DFT results

Crystal, Space group, Case, Method, Remark, Result, experiment
monoclinic Se4SnTi, #12, "2D sheet, 4 layers", LDA, -, N(E) within ~0.2 eV of EF 0.345 states/eV per atom, -
tetragonal Ca2GaP3Pt7, #119, -, r2SCAN+D3(BJ)-ATM, -, N(E) within ~0.4 eV of EF 0.318 states/eV per atom, -
tetragonal Al2BaTe4(1 0 0) surface, #125, 4.2 Å film, r2SCAN, -, ionization energy 5.46 eV, -
trigonal Al3As2Ga3P4, #156, "V_P⁰ defect (site 1 of 4), 48-atom cell", r2SCAN+D3(BJ), "doubtful: the moment doesn't fit the electron count, so bands are partly filled on this k-mesh", total spin moment per cell 0.556 μ_B; largest atomic spin magnetic moment 0.046 μ_B, -
Ir3CuAl4, P4/mmm, "neutral Ir vacancy (site 2 of 2), 32-atom cell, from the pure elements", SOGGA, doubtful: it includes the strain energy of another functional's geometry, energy of formation 1.91 eV, -
tetragonal AsCeORu, #129, -, HISS, -, magnetic moment per atom 0.27 μ_B/atom, -
orthorhombic MoNbSe4, #51, -, GFN1-xTB (tight binding), -, computed bandgap energy 0.00 eV, -
gamma′-GaSe, R-3m, -, LDA, -, computed smallest valence-to-conduction band gap at the same k-point 0.595 eV, "GaSe (ε, P-6m2): smallest direct gap 2.03 eV (single crystal, optical absorption)"